We ran TASK on CoPtBr₆ (C2/m, #12) (spins antiparallel between neighbouring (001) planes) and found that its largest atomic spin magnetic moment is 2.643 μ_B.

We ran AM05 on cubic aluminum antimonide and found that its effective mass of electrons is 0.32 m₀. Measurements on it find an electron mass of 0.39 m_e (zincblende, X minimum).

We ran r²SCAN on Cu₃AsS₄ (P4̄3m, #215) (+2% equibiaxial strain in (111)) and found that its density of electronic states g(E) within roughly 0.2 eV on either side of the Fermi level is 0.321 states/eV per atom, its strain energy is 6.132 meV/atom and its mean in-plane stress (negative in compression) is 2.748 GPa.

We ran WC on PbHfN₂O₈ (P3̄, #147) (remark: doubtful: it includes the strain energy of another functional's geometry) and found that its formation energy from the elements is -1.01 eV/atom.

When super-tetragonal bismuth ferrite (uniaxial [110] strain of +2.4%, laterally clamped) is calculated with PBEsol+DMFT, the calculated E_gap is 1.91 eV.

When Nb₂PtLi₃ (Pmm2, #25) is calculated with PET-OMat-S (machine-learned potential) (remark: doubtful: it relaxed to a cell whose proportions differ from the given one's by over 8%), the bulk elastic modulus is 67 GPa.

When LaPdCuZn (R3m, #160) is calculated with HSE, the density of electronic states g(E) within roughly 0.2 eV on either side of the Fermi level is 0.471 states/eV per atom, the average Fermi velocity is 6.001 10⁵ m/s, the Hill-averaged shear modulus GH is 28.51 GPa, the E_Hill is 75.69 GPa, the elastic stiffness constant C11 is 125.4 GPa and the elastic stiffness constant C12 is 59.14 GPa.

When In₂AlGa₂P₄As (Cm, #8) is calculated with r²SCAN, the average volume per atom is 22.8 Å^3/atom.

We ran GGA-PBEsol on TiNi₇ (P6̄m2, #187) and found that its net magnetization is 0.16 μ_B/atom.

We ran MACE-MPA-0 (machine-learned potential) on SrAl₂P₂ (P6₃/mmc, #194) and found that its formation energy from the elements is -0.71 eV/atom.

We ran DD-r²SCANH on SrTlO₆Br (P312, #149) and found that its calculated E_gap is 3.54 eV.

When Sc₂AsTe (R3̄m, #166) (uniaxial [112̄0] strain of +3%, laterally clamped) is calculated with HSE, the calculated E_gap is 0.00 eV.

We ran r²SCAN on Zn₃Ga₂Se₆ (R3, #146) (+1% equibiaxial strain in (101̄0)) and found that its unit-cell edge length c is 19.55 Å, its density is 5.037 g/cm^3, its average nearest-neighbor distance is 2.413 Å, its distance from gallium to the closest atom in its first coordination shell is 2.424 Å, its longest center-to-vertex distance in the Ga coordination polyhedron is 2.458 Å and its out-of-plane strain ε⊥ for the (101̄0) orientation is -0.662 %.

When HfSTe (Aem2, #39) is calculated with r²SCAN (remark: doubtful: it includes the strain energy of another functional's geometry), the formation energy from the elements is -1.39 eV/atom.

When Mn8CoNi3Al4 (P-43m) is calculated with GGA-PBEsol (remark: doubtful), the density of electronic states g(E) within roughly 0.4 eV on either side of the Fermi level is 0.850 states/eV per atom, the spin polarization P close to the Fermi level is -0.62 % and the largest atomic spin magnetic moment is 2.613 μ_B.

When ZrV₃Co₄Ge₄ (Pm, #6) is calculated with DFT-LDA, the density of electronic states g(E) within roughly 0.4 eV on either side of the Fermi level is 0.895 states/eV per atom.